Simulation summary

RS-DDH gives C$_{10}$H$_8$N$_2$ (P2$_1$/c, no. 14) (+3% [001] uniaxial strain) a calculated smallest direct gap of 5.824 eV.
PBEsol predicts that MgPb4SSe4 (I4/m) (-1% biaxial strain in the (001) plane) (remark: doubtful: the k-points may have missed a band edge, or a crossing of bands) has a calculated smallest direct gap of 0.765 eV.
r2SCAN+rVV10 gives Sn$_5$SiC$_4$ (R3m, no. 160) an average volume per atom of 17.1 Å3/atom.
evGW0@r2SCAN gives NaNCO (Pm) a calculated E$_{gap}$ of 8.48 eV.
r2SCAN predicts that VMnFe4 (F-43m) (remark: doubtful) has a ΔE$_f$ of -0.04 eV/atom.
mBJ gives YGeTaO$_6$ (P312, no. 149) (biaxially strained by -3% in the (0001) plane) a strong-absorption onset (α = 10 μm⁻¹) of 5.835 eV, a power reflection coefficient at 589 nm of 9.809 %, an index of refraction n for 589 nm light of 1.912, an Im(ñ) at 589 nm of 0.000, an index of refraction n for 193 nm light of 2.517 and an Im(ñ) at 193 nm of 0.942.
HISS gives BaEuIrZn$_6$ (P3m1, no. 156) an electronic density of states near the Fermi level (within about 0.2 eV) of 0.396 states/eV per atom, a DOS spin polarization near E$_F$ of 4.68 % and a maximum spin magnetic moment on a single atom of 7.012 Bohr magnetons.
SCAN gives Ti$_6$Ge$_2$Si (P$\bar{6}$2m, no. 189) (remark: doubtful: it includes the strain energy of another functional's geometry) a ΔE$_f$ of -0.71 eV/atom.
AFQMC predicts that COS (R3m) has an atomisation energy per atom of 4.947 eV/atom.
HSE06 gives Ga6PAs5 (C2) (+1% uniaxial strain along [100]) a calculated smallest direct gap of 1.431 eV, a directional harmonic mean hole mass ⟨1/m$_h$*⟩⁻¹ of 0.155 mₑ, a total energy per atom referenced to zero strain of 0.767 meV/atom and a stress along the uniaxial loading direction (positive for tension) of 1.095 GPa.
r2SCAN+D3(BJ) predicts that CdH$_2$ (P4$_2$/mnm, no. 136) has a calculated E$_{gap}$ of 1.09 eV.
GW (G0W0 from r2SCAN) gives InSiO$_3$ (P$\bar{3}$1m, no. 162) (-3% [1$\bar{1}$00] uniaxial strain, lateral dimensions fixed) a calculated smallest direct gap of 4.727 eV.